DFT results

ordered In0.5Ga0.25Al0.25N (#38), uniaxial strain ε = -0.5% along [100]
functional: HSE06
cell volume per atom: 13.0 Å³/atom